Task: estimate the r2SCAN-D4//ωB97X-D3(BJ) result for the gas-phase ion-pair formation e⁻ + PhEt → Ph⁻ + C2H5⁺ + e⁻ (parent molecule: ethylbenzene) (remark: not checked against measurements).
Answer: 0 K thermochemical threshold energy 11.35 eV

Task: estimate the RPBE//rev-vdW-DF2 result for the dissociation of adsorbed HCOOH into adsorbed HCOO and H on Ir(111) (remark: not checked against measurements).
Answer: energy of reaction with all species adsorbed separately -0.43 eV

Task: estimate the rev-vdW-DF2 result for F atom transfer from adsorbed SiClF₃ to the Si-terminated NbSi₂(101̄2) surface, leaving SiClF₂* (remark: this method missed its lab check).
Answer: intrinsic activation energy of the surface step, from the adsorbed reactant 0.72 eV and ETS − E(gas-phase reactant) 0.44 eV

Task: estimate the r2SCAN meta-GGA result for an O vacancy holding one H (charge 0; as H on metal; the missing O was bonded to 3 Ga; nearest metals Ga at 1.5 Å, Ga at 2.0 Å, Ga at 2.7 Å, Zn at 2.8 Å and Zn at 3.4 Å) in amorphous Ga-Zn mixed oxide with a molar Ga-to-Zn ratio of 2:1 (remark: not checked against measurements; a learned potential made the glass; this form is never the stable one in HSE06).
Answer: standard deviation σ of the entire In, Ga and H hyperfine pattern in ESR 42.4 mT, residual In, Ga and H hyperfine-induced ESR width without the dominant nucleus (SD of the full spectrum about its centre) 4.4 mT and participation ratio P of the spin distribution (~170-atom cell, whole cell = 1) 0.041

Q: What does B2GP-PLYP-D3(BJ)//ωB97X-D3(BJ) give for the gas-phase dissociative ionization e⁻ + PdCl2(PMe3) → PdCl(PMe3)⁺ + Cl + 2 e⁻ (remark: not checked against measurements)?
A: The 0 K thermochemical threshold energy is 10.44 eV.

Task: estimate the harmonic transition-state theory on optB88-vdW//rev-vdW-DF2 result for H atom transfer from adsorbed SiHCl₃ to the Si-terminated CoSi₂(111) surface, leaving SiCl₃* (remark: the same calculation in rev-vdW-DF2 missed its lab check on barriers).
Answer: log10 of the forward rate constant in s⁻¹ at 200 °C 5.7, log10 of the forward rate constant in s⁻¹ at 300 °C 6.9, log10 of the forward rate constant in s⁻¹ at 400 °C 7.7, log10 of the site-normalized backward rate constant in s⁻¹ at unit coverages, 300 °C -0.2 and log10 of the reactive sticking coefficient at 300 °C -5.1

Task: estimate the DFT (PBEsol) result for anatase TiO2 ((101) film at -1% biaxial strain, space group C2/m, the ideal anatase cell's axes, single domain at 0 K and fixed strain) (remark: the same calculation in r2SCAN+rVV10 missed its lab check).
Answer: mean static dielectric constant ε0 49.5, through-thickness static relative permittivity 65.0, static k-value in the a direction 67.7, b-axis static k value 52.3 and static relative permittivity along the c axis 28.6

Task: estimate the r2SCAN meta-GGA result for substitutional N at the O site in a-InGaZnO with In:Ga:Zn = 2:2:1 (at the oxygen site whose three bonds to indium measured 2.04, 2.06 and 2.07 Å before defect formation) (remark: a learned potential made the glass; not checked against measurements, and a related check on crystals missed; a single hole may be bound too weakly; one site in one model).
Answer: (0/+1) level's depth below the conduction band minimum 1.07 eV, (-1/0) level's depth below the conduction band minimum 0.81 eV, (0/+1) level relative to the valence band maximum 0.24 eV and (-1/0) level relative to the valence band maximum 0.49 eV

Q: What does r2SCAN+rVV10 give for the reaction OctPO3H2 → C8H18O3P* + H* (by O-H scission, opening one of the surface's Si-O bonds; OctPO3H2 = octylphosphonic acid) on model SiOCH: methylated a-SiO₂, 2.8 Si-CH₃ nm⁻², 1.4 OH nm⁻² (in-plane cell area 2.90 nm²) (remark: this method missed its lab check on barriers; one patch of a glass that a learned potential made; the slab may have a lower form)?
A: The energy barrier with respect to the adsorbed state is 1.44 eV and the ETS − E(separated reactants) is -0.04 eV.

Task: estimate the DFT (PBEsol) result for the band of the antisymmetric N-H stretch of weakly hydrogen-bonded NH2 bonded to Hf and Si (one mode per cell) at the reacting site before the step N-HfCl3* + NH3 → N-HfCl2(NH2)* + HCl (earlier: HfCl4 binds at N-H and loses Cl as HCl) on β-Si3N4(0001) with 6.0 NH2 and 6.0 NH per nm² (1.5 nm² cell) (remark: such values missed their lab check in r2SCAN+rVV10).
Answer: harmonic normal-mode frequency 3452 cm^-1

Task: estimate the DD-r2SCAN result for interstitial H in monoclinic ZrO2 (P21/c) (net spin 0 μB at charge +1 and 1 μB at charge 0) (remark: one charge is never the lowest (negative U); such values missed their lab check).
Answer: vertical electron photoionization energy of the defect in charge state 0 1.48 eV

Task: estimate the ωB97M-V/SMD//B3LYP-D4 with 12 explicit outer waters result for the aqueous equilibrium [CrCl(H2O)5]²⁺ ⇌ [CrCl(OH)(H2O)4]⁺ + H⁺ (remark: this method missed its lab check; the method's mean absolute error on like measurements is 1.6 log units).
Answer: acid dissociation exponent at 25 °C 4.2 and standard-state reaction Gibbs free energy (25 °C) 23.9 kJ/mol

Q: What does LAK on r2SCAN geometries give for a Ga atom (bonded to 4 O at 1.81 to 1.88 Å) in a-In–Ga–Zn–O with cation ratio In:Ga:Zn = 1:2:1 (pristine, quenched model 4) (remark: such values missed their lab check; a learned potential made the glass)?
A: The NQCC C_Q for Ga-71 is 12.2 MHz.

Task: estimate the r2SCAN + Boltzmann transport with a constant mean free path result for La₃Ir₂ (R3̄) (crystal structure from r2SCAN) (remark: this method missed its lab check; the structure isn't fully relaxed).
Answer: ordinary low-field Hall coefficient RH for B ∥ a at 295 K (negative for electrons) -2.23 ×10⁻¹⁰ m³/C, ordinary part of the weak-field Hall coefficient at 295 K for H//c (RH < 0 if electron-like) -10.4 ×10⁻¹⁰ m³/C and ordinary Hall coefficient R0 in the weak-field limit at 295 K, averaged over directions (negative for electron-like carriers) -4.96 ×10⁻¹⁰ m³/C

Task: estimate the ωB97M-V/C-PCM//B3LYP-D4 with no outer waters result for the reaction [SnCl(H₂O)₃]⁺ + Cl⁻ ⇌ [SnCl₂(H₂O)₂] + H₂O in aqueous solution (remark: the same calculation in ωB97M-V/SMD missed its lab check).
Answer: binding constant expressed as log10 K at 25 °C 9.6

Task: estimate the a collision-limit estimate on ωB97M-V//PBE0-D3(BJ) result for the gas-phase reaction AlMe2(tBu) → AlMe2 + tBu (remark: not checked against measurements).
Answer: log10 of the upper-bound first-order rate constant (s⁻¹) in the high-pressure limit at 200 °C -13.9, log10 of the upper-bound first-order rate constant (s⁻¹) in the high-pressure limit at 300 °C -8.1 and log10 of the upper-bound first-order rate constant (s⁻¹) in the high-pressure limit at 400 °C -4.1